Simulation summary

Sc replacing Ga (Sc_Ga) in indium gallium zinc oxide in R3m, #160 was studied in r²SCAN with HSE06 band edges, where its only stable charge equals 0.00 e.